* PtTiO4 (space group Cmmm): HSE06 energy of formation -1.83 eV per atom